First-principles data

Q: What does SevenNet-0 (machine-learned potential) give for a neutral Na vacancy defect in CsNaH2O2 (space group Pm) (48-atom supercell, elemental reference states)?
A: The defect formation energy is 2.2 eV.

Q: What does PBEsol give for ordered Sn0.5Ge0.5Te (11-20) (space group C2/m) (6.5 Å thick film) (remark: doubtful: the cells may differ in a second way, such as a distortion that only some of them made, so their differences needn't come from the stated change)?
A: The mean nearest-neighbour distance is 2.809 Å, the slab thickness between the outermost nuclei is 4.205 Å and the min. internuclear distance is 2.665 Å.

Q: What does PBE give for W3GeSi5 (010) (space group Fmm2) (6.9 Å thick film)?
A: The electronic density of states near the Fermi level (within about 0.2 eV) is 0.702 states/eV per atom.

Task: estimate the AM05 result for HfVO4 (space group Pc).
Answer: magnetic moment 0.2 μ_B/atom

Task: estimate the PBEsol result for a (111) film of AuIn2 (about 11 Å thick, with Sn for the outermost In).
Answer: calculated energy band gap 0.0 eV

Q: What does PBEsol give for In2Ga3AlSb3As3 (space group Cm)?
A: The formation enthalpy is -0.2 eV/atom.

Task: estimate the r2SCAN result for neutral interstitial Zn in Zn6SSe5 (space group P3m1) (48-site supercell) (remark: doubtful).
Answer: net spin magnetic moment per cell 0.000 μB

Task: estimate the PBE result for neutral Cu at an interstitial site in In2GeSiO7 (space group Cm) (33-site supercell).
Answer: calculated largest spacing between adjacent energy levels near the Fermi level 0.454 eV and calculated HOMO-LUMO gap 0.000 eV